When a single F adatom on a free-standing 2H-WSe2 monolayer biaxially strained by −2% (compressive) is calculated with rev-vdW-DF2 (remark: a carrier spreads over the cell; its spin or shape changed in this method; not checked against measurements), the binding energy of the free neutral atom to the sheet (positive if bound) is 1.98 eV.